PBEsol gives a (010)-oriented surface of ordered Mg0.5Cd0.5O [Pmmn, no. 59] (thickness t = 4.5 Å) a surface energy of 0.75 J/m2. r2SCAN predicts that Fe2Pd8Sb [C2/m, no. 12] has a formation enthalpy of -0.24 eV/atom. mTASK gives a neutral Ga vacancy (V_Ga) in Mg3Ni2Ga [Fd-3m, no. 227] (calculated in a cell of 24 atoms) a density of electronic states g(E) within roughly 0.4 eV on either side of the Fermi level of 0.490 states/eV per atom. r2SCAN gives a (11-20)-oriented surface of CoPdSi4 [R-3m, no. 166] (thickness t = 5.8 Å) (remark: doubtful: the cell's symmetry or starting geometry may have kept it from a lower structure) a work function of 4.89 eV. LDA predicts that MnPt5 [Cmmm, no. 65] (remark: doubtful: it includes the strain energy of another functional's geometry) has a formation enthalpy of -0.16 eV/atom. vdW-DF3-opt1 gives CuAu-ordered CuInS2 [P-4m2] a VRH shear modulus G of 25.11 GPa, an isotropic Young's modulus in the Voigt–Reuss–Hill (VRH) scheme of 67.76 GPa, a C11 of 120.3 GPa, a C12 of 41.49 GPa and a C13 of 64.38 GPa. EAM (force field) predicts that CoCu6 [R-3] has an average volume per atom of 11.7 Å3/atom. r2SCAN gives a neutral Na-on-Hg antisite (Na_Hg) in NaHgF3 [R3c, no. 161] (calculated in a cell of 40 atoms) a net spin magnetisation per cell of 1 μ_B and a largest local spin magnetic moment μ_spin of 0.077 μ_B.